First-principles data

| Formula | Case | Theory | Remark | Result |
|---|---|---|---|---|
| model 3 of a 4H-SiC slab with SiO2-covered polar surfaces | added P atom (bonded to 3 C at 1.89 to 1.92 Å; 0.5 Å into the 4H-SiC from the interface at the Si face (0001) of 4H-SiC) at a Si dangling bond (backed by three C) with P in place of the Si (charge 0; 0.5 Å into the 4H-SiC from the interface at the Si face (0001) of 4H-SiC) in a stack | r2SCAN ΔSCF on HSE06 geometries | atoms' shifts narrowly missed their lab check; one small model of the interface | core-level P 2p3/2 binding energy (from the valence band maximum of 4H-SiC, calibrated to one measured line) 128.94 eV |
| pristine CoSi2(111) terminated by a complete Si–Co–Si triple layer | P atom (bonded to 3 Cl, and to Co of the surface) of intact adsorbed PCl3, coverage 0.91 per nm² | r2SCAN ΔSCF on r2SCAN+rVV10 geometries | its lab check passed, but had no case like this; at best metastable, as a reacted form is lower | core-level P 2p3/2 binding energy (from the Fermi level, calibrated to one measured line) 132.28 eV |